Computed values

A Ga atom (neighbours O at 1.89, 1.90, 1.92, 2.04 and 2.07 Å; nearest metal Ga at 2.93 Å; 4.33 Å from the defect) at an O vacancy (charge +1; the missing O was bonded to 3 Ga; nearest metals Ga at 1.8 Å, Ga at 2.0 Å, Ga at 2.3 Å, Ga at 3.2 Å and Ga at 3.7 Å) in amorphous Ga-Zn oxide (Ga:Zn = 5:1) was studied in LAK on r²SCAN geometries (remark: not checked against measurements; a learned potential made the glass; the isotropic part lacks core polarization; this form is never the stable one in HSE06), where its isotropic ⁶⁹Ga hyperfine coupling equals 59.2 MHz, its principal ⁶⁹Ga hyperfine value (smallest in size) equals 56.8 MHz, its principal ⁶⁹Ga hyperfine value (middle in size) equals 57.0 MHz and its principal ⁶⁹Ga hyperfine value (largest in size) equals 63.9 MHz. Within r2SCAN, a Ga atom (neighbours O at 1.84, 1.87, 1.91, 2.05 and 2.08 Å; nearest metal Ga at 2.97 Å; 3.73 Å from the defect) at an O vacancy (charge +1; the missing O was bonded to 3 Ga; nearest metals Ga at 1.7 Å, Ga at 1.7 Å, Ga at 1.8 Å, Ga at 3.7 Å and Ga at 3.7 Å) in am-Ga₂O₃ (remark: not checked against measurements; a learned potential made the glass; this method's Ga and In couplings were 30 to 70% too small in two measured radicals; the isotropic part lacks core polarization; this form is never the stable one in HSE06) is found to have an isotropic ⁶⁹Ga hyperfine coupling of 47.9 MHz, a principal ⁶⁹Ga hyperfine value (smallest in size) of 43.6 MHz, a principal ⁶⁹Ga hyperfine value (middle in size) of 43.9 MHz and a principal ⁶⁹Ga hyperfine value (largest in size) of 56.2 MHz. A Ga atom (neighbours O at 1.88, 1.88, 1.96 and 2.00 Å; nearest metal In at 3.00 Å; 2.04 Å from the defect) at an O vacancy (charge +1; the missing O was bonded to 1 In and 2 Ga; nearest metals In at 2.0 Å, Ga at 2.0 Å, Ga at 3.1 Å, Ga at 3.1 Å and Ga at 3.5 Å) in amorphous indium-gallium oxide (1:5 In:Ga) was studied in HSE06 on r²SCAN geometries (remark: not checked against measurements; a learned potential made the glass; this method's Ga and In couplings were 30 to 70% too small in two measured radicals; the isotropic part lacks core polarization; this form is never the stable one in HSE06), where its isotropic ⁶⁹Ga hyperfine coupling equals 989 MHz, its principal ⁶⁹Ga hyperfine value (smallest in size) equals 949 MHz, its principal ⁶⁹Ga hyperfine value (middle in size) equals 951 MHz and its principal ⁶⁹Ga hyperfine value (largest in size) equals 1067 MHz. Within r2SCAN, a Ga atom (neighbours O at 1.83, 1.86 and 1.91 Å; nearest metal Ga at 3.18 Å; 2.68 Å from the defect) with the most spin in its sphere at an O vacancy holding one H (charge 0; as H on metal; the missing O was bonded to 2 Ga and 1 Zn; nearest metals Zn at 1.7 Å, Ga at 1.7 Å, Ga at 2.7 Å, Ga at 3.6 Å and In at 3.8 Å) in InGaZnO₄ (amorphous, low density, 4.75 g/cm³) (remark: not checked against measurements; a learned potential made the glass; it may ionize in a larger cell; this method's Ga and In couplings were 30 to 70% too small in two measured radicals; the isotropic part lacks core polarization; this form is never the stable one in HSE06) is found to have an isotropic ⁶⁹Ga hyperfine coupling of 1878 MHz, a principal ⁶⁹Ga hyperfine value (smallest in size) of 1826 MHz, a principal ⁶⁹Ga hyperfine value (middle in size) of 1827 MHz and a principal ⁶⁹Ga hyperfine value (largest in size) of 1981 MHz. Within HSE06 on r²SCAN geometries, a Ga atom (neighbours O at 1.81, 1.84, 1.85 and 1.90 Å; nearest metal Ga at 2.81 Å; 4.28 Å from the defect) at interstitial H (charge 0; as H on metal; nearest metals Zn at 1.7 Å, Ga at 2.8 Å, Ga at 2.8 Å, Zn at 3.0 Å and Zn at 3.1 Å) in amorphous mixed oxide of indium, gallium and zinc in the atomic proportions 1:3:2 (remark: a learned potential made the glass; the structure isn't a minimum in HSE06; this method's Ga and In couplings were 30 to 70% too small in two measured radicals; the isotropic part lacks core polarization; this form is never the stable one in HSE06) is found to have an isotropic ⁶⁹Ga hyperfine coupling of 29.6 MHz, a principal ⁶⁹Ga hyperfine value (smallest in size) of 26.6 MHz, a principal ⁶⁹Ga hyperfine value (middle in size) of 27.1 MHz and a principal ⁶⁹Ga hyperfine value (largest in size) of 35.2 MHz. Within r2SCAN, a Ga atom (neighbours O at 1.83, 1.92, 1.92 and 2.12 Å; nearest metal In at 2.94 Å; 1.5 Å from the defect) at an O vacancy (charge +1; the missing O was bonded to 2 Ga and 1 Zn; nearest metals Ga at 1.5 Å, Ga at 1.6 Å, Zn at 3.0 Å, Zn at 3.1 Å and Zn at 3.5 Å) in amorphous mixed oxide of indium, gallium and zinc in the atomic proportions 1:3:6 (remark: not checked against measurements; a learned potential made the glass; this method's Ga and In couplings were 30 to 70% too small in two measured radicals; the isotropic part lacks core polarization; this form is never the stable one in HSE06) is found to have an isotropic ⁶⁹Ga hyperfine coupling of 639 MHz, a principal ⁶⁹Ga hyperfine value (smallest in size) of 611 MHz, a principal ⁶⁹Ga hyperfine value (middle in size) of 614 MHz and a principal ⁶⁹Ga hyperfine value (largest in size) of 693 MHz.